DFT results

In2GaAl2As5 [I-4m2], on the lattice of In2GaAl2Sb5 by PET-OMAD-S (machine-learned potential) -> shear modulus (Hill average) 24.78 GPa, Young's modulus (Hill average) 52.54 GPa, elastic constant C11 54.59 GPa, elastic constant C12 -0.77 GPa, elastic constant C13 5.97 GPa, elastic constant C33 47.73 GPa
tetragonal Zr3Au5 [P4/mmm, no. 123] by PET-OMat-S (machine-learned potential) -> shear modulus (Hill average) 28.96 GPa, Young's modulus (Hill average) 81.12 GPa, elastic constant C11 150.2 GPa, elastic constant C12 142.1 GPa, elastic constant C13 112.5 GPa, elastic constant C33 186.9 GPa
hexagonal FeCoAs [P-62m, no. 189] by SevenNet-0 (machine-learned potential) -> shear modulus (Hill average) 29.34 GPa, Young's modulus (Hill average) 79.92 GPa, elastic constant C11 141.6 GPa, elastic constant C12 86.10 GPa, elastic constant C13 70.72 GPa, elastic constant C33 132.7 GPa
rhombohedral LiFeC2O6 [R-3, no. 148] by PET-OMat-S (machine-learned potential) (remark: not the ground state) -> shear modulus (Hill average) 41.88 GPa, Young's modulus (Hill average) 105.1 GPa, elastic constant C11 198.4 GPa, elastic constant C12 44.97 GPa, elastic constant C13 22.61 GPa, elastic constant C33 103.7 GPa
tetragonal CoNi3Al2 [P4mm, no. 99] by MACE-MPA-0 (machine-learned potential) -> shear modulus (Hill average) 59.27 GPa, Young's modulus (Hill average) 157.9 GPa, elastic constant C11 208.4 GPa, elastic constant C12 121.0 GPa, elastic constant C13 147.8 GPa, elastic constant C33 163.9 GPa
monoclinic Cd2ZnS3 [Cc, no. 9] by PBEsol -> shear modulus (Hill average) 21.88 GPa, Young's modulus (Hill average) 59.16 GPa, Poisson's ratio (Hill average) 0.352, longitudinal speed of sound in a polycrystal 4.517 km/s, transverse speed of sound in a polycrystal 2.159 km/s
rhombohedral AgTmSe2 [R-3m, no. 166] by SevenNet-l3i5 (machine-learned potential) (remark: doubtful: it relaxed to a cell whose proportions differ from the given one's by over 8%) -> shear modulus (Hill average) 14.92 GPa, Young's modulus (Hill average) 41.18 GPa, elastic constant C11 101.3 GPa, elastic constant C12 46.69 GPa, elastic constant C13 42.88 GPa, elastic constant C33 64.03 GPa
rhombohedral Zr2InN [R3m, no. 160] by PET-OMAD-S (machine-learned potential) -> shear modulus (Hill average) 71.25 GPa, Young's modulus (Hill average) 180.3 GPa, elastic constant C11 226.9 GPa, elastic constant C12 73.17 GPa, elastic constant C13 83.17 GPa, elastic constant C33 218.9 GPa
rhombohedral CoCu6 [R-3, no. 148] by EAM (force field) -> shear modulus (Hill average) 52.12 GPa, Young's modulus (Hill average) 138.3 GPa, elastic constant C11 224.5 GPa, elastic constant C12 97.69 GPa, elastic constant C13 78.79 GPa, elastic constant C33 241.5 GPa
orthorhombic CaFeNiSi2 [F222, no. 22] by SevenNet-0 (machine-learned potential) -> shear modulus (Hill average) 42.53 GPa, Young's modulus (Hill average) 112.3 GPa, highest zone-centre vibration of the computed cell 378.3 cm⁻¹, energy relative to the I-4m2 order -0.297 meV/atom, Poisson's ratio (Hill average) 0.320, longitudinal speed of sound in a polycrystal 5.934 km/s
monoclinic BaVO3 [P21/m, no. 11] by r²SCAN -> shear modulus (Hill average) 32.70 GPa, Young's modulus (Hill average) 86.09 GPa, largest spin moment on one atom 0.806 μB, Poisson's ratio (Hill average) 0.316, longitudinal speed of sound in a polycrystal 5.145 km/s, transverse speed of sound in a polycrystal 2.667 km/s
tetragonal Ti2TaNbRu2Al10 [I4/mmm, no. 139] by MACE-MPA-0 (machine-learned potential) (remark: doubtful: this method may have relaxed the cell to another structure than the given one) -> shear modulus (Hill average) 37.44 GPa, Young's modulus (Hill average) 104.0 GPa, elastic constant C11 269.4 GPa, elastic constant C12 83.39 GPa, elastic constant C13 110.9 GPa, elastic constant C33 253.2 GPa
HfPdGa [P-62m] by PBEsol -> shear modulus (Hill average) 64.53 GPa, Young's modulus (Hill average) 170.5 GPa, elastic constant C11 255.0 GPa, elastic constant C12 104.9 GPa, elastic constant C13 138.0 GPa, elastic constant C33 173.7 GPa
monoclinic CuNiCo2O4 [P2/m, no. 10] by SevenNet-l3i5 (machine-learned potential) -> shear modulus (Hill average) 40.78 GPa, Young's modulus (Hill average) 107.0 GPa, Poisson's ratio (Hill average) 0.311, longitudinal speed of sound in a polycrystal 5.127 km/s, transverse speed of sound in a polycrystal 2.683 km/s, elastic Debye temperature 400.1 K
orthorhombic BaSn3S4 [Cmmm, no. 65], in the BaPb3S4 lattice by PBEsol -> shear modulus (Hill average) 25.29 GPa, Young's modulus (Hill average) 64.03 GPa, Poisson's ratio (Hill average) 0.266, longitudinal speed of sound in a polycrystal 4.090 km/s, transverse speed of sound in a polycrystal 2.308 km/s, elastic Debye temperature 254.2 K
rhombohedral GaIn3AlN5 [R3m, no. 160] by SevenNet-0 (machine-learned potential) -> shear modulus (Hill average) 59.67 GPa, Young's modulus (Hill average) 156.5 GPa, elastic constant C11 229.9 GPa, elastic constant C12 95.58 GPa, elastic constant C13 79.34 GPa, elastic constant C33 280.5 GPa
tetragonal Sc3IrRhGa [I4/mmm, no. 139] by PET-MAD-S 1.6 (machine-learned potential) -> shear modulus (Hill average) 44.15 GPa, Young's modulus (Hill average) 117.8 GPa, elastic constant C11 190.6 GPa, elastic constant C12 61.76 GPa, elastic constant C13 103.0 GPa, elastic constant C33 144.4 GPa
orthorhombic Mg4SeSTe2 [Aem2, no. 39] by PBEsol -> shear modulus (Hill average) 13.88 GPa, Young's modulus (Hill average) 37.66 GPa, Poisson's ratio (Hill average) 0.357, longitudinal speed of sound in a polycrystal 4.293 km/s, transverse speed of sound in a polycrystal 2.026 km/s
AuNi4 [Immm] by MACE-MPA-0 (machine-learned potential) -> shear modulus (Hill average) 66.40 GPa, Young's modulus (Hill average) 177.2 GPa, Poisson's ratio (Hill average) 0.334, longitudinal speed of sound in a polycrystal 4.801 km/s, transverse speed of sound in a polycrystal 2.396 km/s, elastic Debye temperature 345.8 K
cubic AgBC4N4 [P-43m, no. 215] by PBEsol -> shear modulus (Hill average) 4.30 GPa, Young's modulus (Hill average) 12.48 GPa, elastic constant C11 45.70 GPa, elastic constant C12 40.90 GPa, elastic constant C44 6.35 GPa
hexagonal Nb2AlC [P63/mmc, no. 194], in the Zr2AlC lattice by SevenNet-0 (machine-learned potential) -> shear modulus (Hill average) 30.81 GPa, Young's modulus (Hill average) 80.78 GPa, elastic constant C11 125.1 GPa, elastic constant C12 40.12 GPa, elastic constant C13 45.13 GPa, elastic constant C33 131.3 GPa; vs observed: unstrained Nb2AlC (P63/mmc): shear modulus = 117 GPa, Young's modulus = 286 GPa
Hf2PtSi2 [Immm] by PET-OMat-S (machine-learned potential) -> shear modulus (Hill average) 84.72 GPa, Young's modulus (Hill average) 216.4 GPa, Poisson's ratio (Hill average) 0.277, longitudinal speed of sound in a polycrystal 4.764 km/s, transverse speed of sound in a polycrystal 2.646 km/s, elastic Debye temperature 343.3 K
trigonal MnNiS2O8 [P-3m1, no. 164] by HSE06 -> shear modulus (Hill average) 39.00 GPa, Young's modulus (Hill average) 103.4 GPa, elastic constant C11 196.2 GPa, elastic constant C12 89.80 GPa, elastic constant C13 60.27 GPa, elastic constant C33 117.2 GPa
C18H12Br4 [P-1] by PET-MAD-S 1.6+D3(BJ) (machine-learned potential) -> shear modulus (Hill average) 4.48 GPa, Young's modulus (Hill average) 11.72 GPa, Poisson's ratio (Hill average) 0.308
cubic YOs2 [Fd-3m, no. 227] by PET-OMat-S (machine-learned potential) -> shear modulus (Hill average) 27.69 GPa, Young's modulus (Hill average) 79.50 GPa, elastic constant C11 223.4 GPa, elastic constant C12 195.8 GPa, elastic constant C44 44.05 GPa, Poisson's ratio (Hill average) 0.435
tetragonal Fe5GaPb2 [I4/mmm, no. 139] by PET-OMat-S (machine-learned potential) -> shear modulus (Hill average) 31.20 GPa, Young's modulus (Hill average) 82.70 GPa, elastic constant C11 154.3 GPa, elastic constant C12 41.30 GPa, elastic constant C13 64.42 GPa, elastic constant C33 83.53 GPa
KGaGeO4 [I-4] by PBEsol -> shear modulus (Hill average) 22.39 GPa, Young's modulus (Hill average) 57.74 GPa, elastic constant C11 104.3 GPa, elastic constant C12 26.29 GPa, elastic constant C13 32.31 GPa
tetragonal Mn3PtN [P-4m2, no. 115] by MACE-MPA-0 (machine-learned potential) (remark: doubtful) -> shear modulus (Hill average) 91.48 GPa, Young's modulus (Hill average) 228.7 GPa, Poisson's ratio (Hill average) 0.250, longitudinal speed of sound in a polycrystal 5.130 km/s, transverse speed of sound in a polycrystal 2.962 km/s, elastic Debye temperature 428.7 K
Na2CdBr4 [Cmmm] by SevenNet-l3i5 (machine-learned potential) -> shear modulus (Hill average) 7.36 GPa, Young's modulus (Hill average) 18.89 GPa, Poisson's ratio (Hill average) 0.283, longitudinal speed of sound in a polycrystal 2.577 km/s, transverse speed of sound in a polycrystal 1.417 km/s, elastic Debye temperature 149.8 K
triclinic Cu2C3S3 [P-1, no. 2] by PET-OMAD-S (machine-learned potential) -> shear modulus (Hill average) 18.60 GPa, Young's modulus (Hill average) 48.93 GPa, Poisson's ratio (Hill average) 0.315, longitudinal speed of sound in a polycrystal 4.271 km/s, transverse speed of sound in a polycrystal 2.219 km/s, elastic Debye temperature 305.0 K
orthorhombic Nb9Cu [Cmmm, no. 65] by PET-OMat-S (machine-learned potential) -> shear modulus (Hill average) 30.61 GPa, Young's modulus (Hill average) 86.51 GPa, Poisson's ratio (Hill average) 0.413, longitudinal speed of sound in a polycrystal 4.960 km/s, transverse speed of sound in a polycrystal 1.907 km/s, elastic Debye temperature 246.8 K
MgLi2SnS4 [I-42m] by r²SCAN -> shear modulus (Hill average) 17.98 GPa, Young's modulus (Hill average) 47.15 GPa, elastic constant C11 58.49 GPa, elastic constant C12 41.20 GPa, elastic constant C13 32.08 GPa